crystal	symmetry	system	functional	remark	result
B1 thorium monoarsenide	-	-	r2SCAN	-	ΔSC 0.036 meV; London penetration depth λL 44 nm; coherence length 2600 nm; phonon-enhanced Sommerfeld coefficient 5.0 mJ/(K² mol of formula units); electronic density of states N(EF) for both spin directions 0.75 per eV per atom; Drude plasma energy 5.4 eV
CoF2	P42/mnm	-	r2SCAN+U	-	vibrational free energy at 50 K 50 meV/atom; vibrational free energy at 100 K 48 meV/atom; vibrational free energy at 200 K 37 meV/atom; vibrational free energy at 298 K 17 meV/atom; vibrational free energy at 600 K -84 meV/atom; vibrational free energy at 1000 K -276 meV/atom
thallium dihydrogen phosphate	P21/c	n-type carriers	r2SCAN+SOC	-	peak τ-scaled power factor σS²/τ at 300 K 8.8 ×10¹⁰ W/(m K² s); peak τ-scaled power factor σS²/τ at 600 K 17 ×10¹⁰ W/(m K² s); peak τ-scaled power factor σS²/τ at 900 K 26 ×10¹⁰ W/(m K² s)
HfZr2B6	P6/mmm	-	r2SCAN	-	phonon energy at which the cumulative resistivity at 77 K reaches 50% of its total 25 meV
Ba2Sr2P2O	I4/mmm	holes	HSE06+SOC	-	peak τ-scaled power factor σS²/τ at 300 K 5.9 ×10¹⁰ W/(m K² s); peak τ-scaled power factor σS²/τ at 600 K 20 ×10¹⁰ W/(m K² s); peak τ-scaled power factor σS²/τ at 900 K 39 ×10¹⁰ W/(m K² s)
Ag3SF	R3	n-type carriers	HSE06+SOC	-	Seebeck coefficient S at T = 900 K and doping concentration 1e+18 cm⁻³ -495 μV/K; Seebeck coefficient S at T = 900 K and doping concentration 1e+19 cm⁻³ -300 μV/K; Seebeck coefficient S at T = 900 K and doping concentration 1e+20 cm⁻³ -129 μV/K
Ba2GeSe4	Ama2	at 300 K	r2SCAN+rVV10	-	heat-carrier mean free path (median) 12 nm; median group velocity of heat-carrying phonons 1.5 km/s; median phonon scattering time for heat-carrying modes 8.3 ps
BaBiO2I	Cmcm	electrons	r2SCAN+SOC	-	Seebeck coefficient S at T = 900 K and doping concentration 1e+18 cm⁻³ -715 μV/K; Seebeck coefficient S at T = 900 K and doping concentration 1e+19 cm⁻³ -517 μV/K; Seebeck coefficient S at T = 900 K and doping concentration 1e+20 cm⁻³ -319 μV/K; Seebeck coefficient S at T = 900 K and doping concentration 1e+21 cm⁻³ -128 μV/K
Ba2DyBiO6	Fm-3m	n-type carriers	r2SCAN+SOC	-	peak τ-scaled power factor σS²/τ at 300 K 11 ×10¹⁰ W/(m K² s); peak τ-scaled power factor σS²/τ at 600 K 28 ×10¹⁰ W/(m K² s); peak τ-scaled power factor σS²/τ at 900 K 47 ×10¹⁰ W/(m K² s)
CaMg3(CO3)4	R32	-	r2SCAN	-	average frequency weighted by the Ca partial VDOS 201 cm⁻¹; average frequency weighted by the Mg partial VDOS 320 cm⁻¹; average frequency weighted by the C partial VDOS 1032 cm⁻¹; average frequency weighted by the O partial VDOS 532 cm⁻¹
xenotime-type holmium arsenate	-	-	r2SCAN	-	highest infrared-active longitudinal optical mode frequency 940 cm⁻¹
nickel stannate	R3c	-	r2SCAN+U	-	rms atomic displacement of nickel per Cartesian direction at 298 K 0.063 Å; rms atomic displacement of tin per Cartesian direction at 298 K 0.054 Å; rms atomic displacement of oxygen per Cartesian direction at 298 K 0.069 Å
barium tritelluride	P-421m	-	r2SCAN and r2SCAN+rVV10	signs depend on the cell's orientation	r63 6.02 pm/V; r41 1.93 pm/V
Sr2SnTe2S2	P21/m	holes	r2SCAN+SOC	The undoped crystal's own electrons and holes change the coefficient by 10 μV/K or more up to 10¹⁸ per cm³ at 600 K and up to 10¹⁹ at 900 K, and the second set's often at heavier doping and lower temperature too. Those values, of which some even have their sign reversed, hang on the gap, and on giving electrons and holes the same relaxation time. r2SCAN usually makes a gap too narrow. HSE06 gives these bands a gap of 0.87 eV	Seebeck coefficient S at T = 900 K and doping concentration 1e+18 cm⁻³ -116 μV/K; Seebeck coefficient S at T = 900 K and doping concentration 1e+19 cm⁻³ 272 μV/K; Seebeck coefficient S at T = 900 K and doping concentration 1e+20 cm⁻³ 194 μV/K; Seebeck coefficient S at T = 900 K and doping concentration 1e+21 cm⁻³ 60 μV/K
V2Mo2O11	R-3m	n-type carriers	r2SCAN+SOC	The undoped crystal's own electrons and holes change the coefficient by 10 μV/K or more up to 10¹⁹ per cm³ at 900 K, and the second set's often at heavier doping and lower temperature too. Those values hang on the gap, and on giving electrons and holes the same relaxation time. r2SCAN usually makes a gap too narrow. HSE06 gives these bands a gap of 1.74 eV	maximum PF/τ at 300 K with a Seebeck coefficient of at least 100 μV/K in magnitude 8.7 ×10¹⁰ W/(m K² s)
TiVO4	C2/m	T = 600 K	r2SCAN+U	-	cubic-to-harmonic force ratio in percent at classical thermal displacements 21; four-phonon scattering as a percentage of all scattering of heat-carrying phonons 14; coherences' conductivity κC as a percentage of total lattice thermal conductivity 19